{"formula": "Ru3Cu2Ag", "sg": "P3m1, trigonal", "case": "fixed Ru3Ir2Ag cell", "xc": "PBEsol+DMFT", "largest lasting moment of a d shell in the paramagnet [μB]": 0.427, "largest instantaneous moment of a d shell [μB]": 1.614, "mass enhancement of the quasiparticles": 1.321}
{"formula": "KRhF6", "sg": "R-3, rhombohedral", "xc": "PBEsol+DMFT", "largest lasting moment of a d shell in the paramagnet [μB]": 1.672, "largest instantaneous moment of a d shell [μB]": 2.036}